[r²SCAN+rVV10] ZnF2(110), ligand transfer F* + SiCl2(CH3)2 → Cl* + SiFCl(CH3)2, which hands Cl to a top Zn atom (originally bonded to 5 F), 1.65 nm² cell: ZPE correction to the activation energy from the adsorbed state = 0.00 eV, ZPVE correction to the saddle-point energy relative to isolated reactants = 0.02 eV, zero-point energy change upon adsorption prior to reaction = 0.02 eV, ZPE correction to the reaction energy (separated reactants → separated products) = 0.00 eV
[r²SCAN+rVV10] amorphous SiO2 with 1.4 free OH per nm², etch step (*O)2SiF2 + HF(g) → (*O)SiF3 + *OH (HF breaking the Si-O back bond, with a neighbouring group of the surface as the proton's relay; once the site has reacted with 1 HF), at the Si that starts bonded to F at 1.58, F at 1.58, O at 1.59 and O at 1.60 Å, whose 1.60 Å bond breaks, 1.45 nm² cell (remark: one patch of a glass that a learned potential made; one site of one small amorphous model; other bonds change too; the surface is metastable, as it has a lower form): zero-point energy correction to the barrier relative to the adsorbed reactant = -0.09 eV, ΔE_ZPE of the transition state vs. separated reactants = -0.01 eV
[r²SCAN+rVV10] hydroxylated rutile SnO2(110) with 4.7 terminal OH and 4.7 bridging OH per nm², reaction O-H* + InEt3 → O-InEt2* + C2H6 (first ligand exchange), 1.29 nm² cell (remark: other bonds change too; sensitive to the slab's thickness): ZPE correction to the activation barrier, relative to the adsorbed state = -0.12 eV, ΔE_ZPE of the TS with respect to the separated reactants = -0.11 eV, ZPE shift of the initial-state adsorption energy (before reaction) = 0.01 eV, ZPE correction to the reaction energy, separated reactants → separated products = 0.04 eV
[r²SCAN+rVV10] otherwise clean GaN(10-10) surface, reaction OH* → O* + H* (decomposition of an adsorbed fragment; the group's H moves to a surface N atom that is three or more bonds from its site, and its O atom bonds to a surface Ga atom that is two bonds from its site) at two bonded surface atoms (Ga-OH and N-H), 1.32 nm² cell: ZPE correction to Ea = -0.02 eV, zero-point correction to ΔE_rxn = 0.01 eV
[r²SCAN+rVV10] (100) surface of Si0.5Ge0.5 whose dimers each carry OH on silicon and H on germanium, on alternate sides of the row, etch step (*Ge)(*GeH)(*Si)Si(OH) + HF(g) → (*Ge)(*GeH)(*Si)SiF + H2O(g) (HF replacing OH), at the Si that starts bonded to O at 1.66, Si at 2.36, Ge at 2.40 and Ge at 2.47 Å, whose 1.66 Å bond breaks, 1.22 nm² cell (remark: one random arrangement of the alloy): zero-point energy correction to the barrier relative to the adsorbed reactant = -0.03 eV, ΔE_ZPE of the transition state vs. separated reactants = 0.05 eV, zero-point energy term in the adsorption energy of the pre-reaction complex = 0.08 eV, ZPE correction to the reaction energy (separated reactants → separated products) = 0.03 eV
[r²SCAN+rVV10] clean Si(001)-(2×1) apart from the reaction site, reaction GeH2* → Ge* + H2(g) (elimination from an adsorbed fragment; the group's H leaves with one of its own H atoms) bridging neighbouring atoms of two dimers in one row (Si and Si), 2.36 nm² cell: ZPE correction to Ea = -0.11 eV
[r²SCAN+rVV10] GaAs(110), with one OH on each top Ga and one H on each top As, etch step *Ga + *OH + HF(g) → *Ga-F + H2O(g) (HF turning OH into H2O), 1.35 nm² cell (remark: the surface is metastable, as it has a lower form): ZPE correction to the activation energy from the adsorbed state = -0.02 eV, ZPVE correction to the saddle-point energy relative to isolated reactants = 0.07 eV, zero-point energy change upon adsorption prior to reaction = 0.09 eV, ZPE correction to the reaction energy (separated reactants → separated products) = 0.02 eV
[r²SCAN+rVV10] fluorinated β-Ga2O3(010), θ(F) = 11.6 nm⁻², ligand transfer F* + AlH(CH3)2 → H* + AlF(CH3)2, which hands H to a top Ga atom (originally bonded to 3 F and 2 O), 1.37 nm² cell (remark: the surface is metastable, as it has a lower form): ZPE correction to the activation energy from the adsorbed state = -0.02 eV, ZPVE correction to the saddle-point energy relative to isolated reactants = 0.10 eV, zero-point energy change upon adsorption prior to reaction = 0.12 eV, ZPE correction to the reaction energy (separated reactants → separated products) = 0.04 eV
[r²SCAN+rVV10] bare hexagonal La2O3(0001), reaction Hf(NMe2)4 → Hf(NMe2)3* + NMe2* (dissociative adsorption), 1.20 nm² cell (remark: the saddle may be that of another motion): ZPE correction to the activation barrier, relative to the adsorbed state = 0.00 eV, ΔE_ZPE of the TS with respect to the separated reactants = 0.00 eV
[r²SCAN+rVV10] AlN(10-10), with one NH2 on each top Al and one H on each top N, reaction N-AlMe(OiPr)* + NH2 → N-Al(OiPr)(CH2)* + NH3 (hydrogen abstraction by a radical; following N-H* + AlMe2(OiPr) → N-AlMe(OiPr)* + CH4; the grafted Al is bonded to one N and one NH2 of the surface), 0.93 nm² cell: ZPE correction to the activation energy relative to the adsorbed state = -0.06 eV, change in zero-point energy from the separated reactants to the transition state = -0.02 eV, ZPE correction to the reaction energy from separated reactants to separated products = 0.06 eV
[r²SCAN+rVV10] Cl-covered Ge(001)-2×1, reaction P(SiH3)3(g) + Cl* → P(SiH3)2* + SiH3Cl(g) (exchange with a surface group; the two bonds swap partners) at a surface Ge atom, 2.56 nm² cell: ZPE correction to the activation barrier, relative to the adsorbed state = 0.03 eV, ΔE_ZPE of the TS with respect to the separated reactants = 0.07 eV, ZPE shift of the initial-state adsorption energy (before reaction) = 0.04 eV, ZPE correction to the reaction energy, separated reactants → separated products = 0.05 eV
[r²SCAN+rVV10] hydroxylated anatase-phase TiO2 (001), terminal OH site density 4.7 per nm², reaction O-H* + TiCl4 → O-TiCl3* + HCl (first ligand exchange), 1.28 nm² cell (remark: a more strongly bound state lies off this path; other bonds change too): ZPE correction to the activation barrier, relative to the adsorbed state = -0.10 eV